DFT results

Li3Mn3TiO8 (space group P-1)
functional: r²SCAN+U
electrons per atom (filled shells, Mn 3d): 4.9
band centre from the valence band top (filled shells, Mn 3d): -3.79 eV
electrons per atom (filled shells, Ti 3d): 1.9
band centre from the valence band top (filled shells, Ti 3d): -4.15 eV
electrons per atom (filled shells, O 2p): 5.1
band centre from the valence band top (filled shells, O 2p): -3.40 eV